Computed values

Crystal	Space group	Case	Functional	Remark	Result
trigonal Cu<sub>2</sub>CdSnO<sub>4</sub>	No. 164	-	PBE+D3(BJ)	-	mass density 6.750 g/cm3; average distance from each atom to its closest neighbor 2.122 Å; a 3.282 Å; cell length c 11.14 Å; average nearest-neighbor distance at the 6-coordinate Sn site 2.149 Å
Mg3Zn4O7	R3m	+1% biaxial strain in the (11-20) plane	SevenNet-l3i5 (machine-learned potential)	-	cell volume per atom 12.5 Å3/atom
C15 NbCo2	Fd-3m	-1.5% biaxial strain in the (001) plane	PET-OMat-S (machine-learned potential)	-	energy difference ΔE with respect to the unstrained lattice 6.489 meV per atom; mean in-plane normal stress in the tension-positive convention -5.620 GPa
rhombohedral HgZnSeTe	No. 160	-	DFT (r2SCAN)	-	theoretical band gap 0.00 eV
monoclinic ordered In<sub>0.5</sub>Al<sub>0.5</sub>N	No. 8	-	DFT (PBEsol)	-	cell volume per atom 12.8 Å3/atom
rhombohedral Li<sub>2</sub>Ni<sub>3</sub>Ga	No. 166	-	PET-OMat-S (machine-learned potential)	-	bulk elastic modulus 96 GPa
tetragonal Sr<sub>6</sub>N<sub>2</sub>PSb	No. 123	-	PET-OMat-S (machine-learned potential)	without LO-TO splitting	highest phonon wavenumber at q = 0 (without LO–TO splitting) 423 cm⁻¹
orthorhombic Nb<sub>2</sub>WMoS<sub>8</sub>	No. 25	biaxially strained by +2% in the (010) plane	PBE+D3(BJ)	-	cell volume per atom 18.6 Å3/atom